| crystal | system | functional | remark | segregation energy relative to the most stable bulk Ru site (negative = bound) [eV] |
|---|---|---|---|---|
| interstitially dissolved O at the 53° asymmetric (12 -10 -2 3)/(-4 -6 10 13) grain boundary of hcp Ru | position 118 in the MLIP stability order of 161 sites (most stable = 1), coverage of 0.77 solute atoms per nm² | RPBE | not checked against measurements | -0.35 |